(110) Fe3W3N surface in Fd-3m, #227, outermost layer Fe, subsurface W2Fe3N by r2SCAN → work function Φ 4.0 eV